First-principles data

Crystal & System & Theory & Remark & Result \\
\hline
a-InGaZnO$_4$ & O atom (bonded to 1 In, 1 Ga and 1 Zn; 1.74 Å from the defect) at interstitial H (charge +1; as a hydroxyl; nearest metals Ga at 2.4 Å, Zn at 2.5 Å, In at 2.7 Å, Ga at 2.8 Å and In at 3.1 Å) & LAK on r²SCAN geometries & such values missed their lab check; a learned potential made the glass & nuclear quadrupole coupling constant C_Q of ¹⁷O 4.06 MHz \\
amorphous oxide with a metal composition of In:Ga:Zn = 4:1:1 & O atom (bonded to 4 In at 2.13 to 2.30 Å), pristine, quenched model 3 & r2SCAN meta-GGA & such values missed their lab check; a learned potential made the glass & nuclear quadrupole coupling constant C_Q of ¹⁷O -2.44 MHz; EFG asymmetry parameter η 0.89 \\